monoclinic HfO2, nearest-neighbor N_O–Ta_Hf pair, charge 0, on the O site with 4 Hf at 2.14 to 2.25 Å, atom: Hf with 6 O at 2.04 to 2.27 Å and 1 N at 2.17 Å, 2.2 Å from the defect
functional: r2SCAN
ground-state partial charge on hafnium from Bader analysis: 2.61 e
Bader charge difference Δq of Hf (defective minus pristine crystal): -0.04 e